First-principles data

vdW-DF3-opt2 gives SrY2Se2S2 in P2, No. 3 (2/2 superlattice) (remark: doubtful: it includes the strain energy of another functional's geometry) a formation energy of -2.14 eV/atom.

DFT-r2SCAN predicts that Mo6AlPt in Pm-3, No. 200 (1/1 superlattice) has a formation energy of -0.20 eV/atom.

PET-OMat-S (machine-learned potential) predicts that Mn2FeIr2CoAlGa in Pmm2, No. 25 (1/1 superlattice) has a volume of 12.8 Å³/atom.

DFT-r2SCAN predicts that LuKF4 in P4/mmm, No. 123 has a median energy of the optical transitions of 13.92 eV.

DFT-PBEsol predicts that RbKCu2C4 in P-4m2 (1 + 1 superlattice) (remark: doubtful: it relaxed to a cell whose proportions differ from the given one's by over 8%) has a shear modulus (Hill average) of 15.54 GPa, a Young's modulus (Hill average) of 40.86 GPa, a highest zone-centre vibration of the computed cell of 1966 cm⁻¹ and a Poisson's ratio (Hill average) of 0.315.

SOGGA gives Na2SiO3 in Cmc2_1, No. 36 a mean electron effective mass of 0.46 m_e.

MS2 predicts that VRu2Zn in Fm-3m, No. 225 (remark: doubtful: it includes the strain energy of another functional's geometry) has a formation energy of -0.30 eV/atom.

DFT-PBEsol predicts that YLuGe2 in Pmma, No. 51 (1/1 superlattice) has a volume of 21.2 Å³/atom.